DFT results

According to r²SCAN+rVV10, As-doped 2H-MoTe₂ (P63/mmc) with 1.56% of Te sites substituted (4.1×10²⁰ cm⁻³) (layered bulk, q = 0 dopants in a periodic supercell, cell fixed at the host r2SCAN+rVV10 lattice, dopant site 3m) (remark: not checked against measurements) has an average first-shell distance around arsenic of 2.533 angstrom, an As offset from the regular lattice position of 0.23 angstrom, a total magnetization per dopant atom of 0.39 μB and an avg. NN bond length of the replaced host atom (undoped) of 2.722 angstrom.